Stillinger-Weber (force field) predicts that CdTe (+2.4% biaxial strain parallel to (001), zero out-of-plane strain) has an E(ε) − E(0) of 11.23 meV per atom and an average in-plane stress (tensile positive) of 2.113 GPa.
DFT-LDA gives MgZnO2 (space group R-3m) (+0.8% uniaxial strain along [1-100]) an E(ε) − E(0) of 0.545 meV per atom and a tension-positive uniaxial stress of 2.326 GPa.
MEAM (force field) predicts that rock-salt NbC (space group Fm-3m) (+1.6% biaxial strain in the (001) plane) has an E(ε) − E(0) of 10.38 meV per atom and an average in-plane stress (tensile positive) of 8.474 GPa.
GFN1-xTB (tight binding) gives GaN (-2.25% biaxial strain parallel to (0001), zero out-of-plane strain) an E(ε) − E(0) of 10.34 meV per atom and an average in-plane stress (tensile positive) of -5.971 GPa.
PET-OMAD-S (machine-learned potential) predicts that argutite (GeO2) (+4.5% biaxial strain parallel to (100), zero out-of-plane strain) has an E(ε) − E(0) of 61.12 meV per atom and an average in-plane stress (tensile positive) of 20.85 GPa.
Vashishta (force field) predicts that InP (uniaxially strained by +1.5% along [001], zero transverse strain) has an E(ε) − E(0) of 1.785 meV per atom and a tension-positive uniaxial stress of 1.496 GPa.
DFT (PBEsol) predicts that delafossite AgInO2 (+1% biaxial strain parallel to (0001), zero out-of-plane strain) has an E(ε) − E(0) of 1.703 meV per atom and an average in-plane stress (tensile positive) of 2.371 GPa.
PET-OMat-S (machine-learned potential) gives wurtzite ZnS (under biaxial strain of +1% in the (0001) plane) an E(ε) − E(0) of 1.895 meV per atom and an average in-plane stress (tensile positive) of 1.471 GPa.
EAM (force field) predicts that gamma′-TaCo3 (uniaxially strained by -1% along [001]) has an E(ε) − E(0) of 0.536 meV per atom and a tension-positive uniaxial stress of -1.381 GPa.
PET-OMAD-S (machine-learned potential) predicts that rock-salt BaS (space group No. 225) (under biaxial strain of -1% in the (001) plane) has an E(ε) − E(0) of 2.265 meV per atom and an average in-plane stress (tensile positive) of -1.168 GPa.
r2SCAN meta-GGA predicts that MgZnSe2 (space group No. 166) (strained +3.38% in shear between [11-20] and [0001]) has an E(ε) − E(0) of 2.197 meV per atom and a shear stress τ of 1.038 GPa.
PET-MAD-S 1.6 (machine-learned potential) predicts that AlAs (uniaxially strained by -0.5% along [001]) has an E(ε) − E(0) of 0.107 meV per atom and a tension-positive uniaxial stress of -0.324 GPa.
Tersoff (force field) gives zinc-blende SiGe (under biaxial strain of -2.4% in the (001) plane) an E(ε) − E(0) of 12.12 meV per atom and an average in-plane stress (tensile positive) of -3.873 GPa.
RPBE predicts that B3 ZnO (+1.5% biaxial strain parallel to (001), zero out-of-plane strain) has an E(ε) − E(0) of 4.228 meV per atom and an average in-plane stress (tensile positive) of 3.486 GPa.
rev-vdW-DF2 predicts that CdCl2-type CdBr2 (under biaxial strain of -1.2% in the (0001) plane) has an E(ε) − E(0) of 1.847 meV per atom and an average in-plane stress (tensile positive) of -0.719 GPa.
DFT-LDA gives ZnAl2O4 spinel (space group Fd-3m) (+1.6% uniaxial strain along [001]) an E(ε) − E(0) of 1.420 meV per atom and a tension-positive uniaxial stress of 3.101 GPa.
PET-OMAD-S (machine-learned potential) gives wurtzite AlN (space group P63mc) (+2.4% biaxial strain in the (0001) plane, other dimensions held) an E(ε) − E(0) of 17.81 meV per atom and an average in-plane stress (tensile positive) of 10.84 GPa.
PET-OMAD-S (machine-learned potential) predicts that cubic AlP (under biaxial strain of -1.6% in the (110) plane) has an E(ε) − E(0) of 5.343 meV per atom and an average in-plane stress (tensile positive) of -2.628 GPa.
DFT (PBE) gives Hf2Ge (space group No. 140) (under biaxial strain of +1.2% in the (001) plane) an E(ε) − E(0) of 4.990 meV per atom and an average in-plane stress (tensile positive) of 3.349 GPa.
GFN1-xTB (tight binding) predicts that tetragonal PtS (under biaxial strain of -3% in the (001) plane) (remark: doubtful: it relaxed to a cell whose proportions differ from the given one's by over 8%) has an E(ε) − E(0) of 8.573 meV per atom and an average in-plane stress (tensile positive) of -2.447 GPa.
rev-vdW-DF2 gives InAlO3 (space group No. 160) (under biaxial strain of -0.5% in the (0001) plane) an E(ε) − E(0) of 0.739 meV per atom and an average in-plane stress (tensile positive) of -1.774 GPa.
PET-OMAD-S (machine-learned potential) predicts that TiN (uniaxially strained by +1.6% along [111]) has an E(ε) − E(0) of 2.595 meV per atom and a tension-positive uniaxial stress of 5.550 GPa.
PET-OMat-S (machine-learned potential) gives Li2CaGeO4 (space group I-42m) (+1.5% biaxial strain in the (001) plane) an E(ε) − E(0) of 1.791 meV per atom and an average in-plane stress (tensile positive) of 1.875 GPa.
MS2 gives wurtzite CdS (under biaxial strain of +1% in the (0001) plane) an E(ε) − E(0) of 1.292 meV per atom and an average in-plane stress (tensile positive) of 0.846 GPa.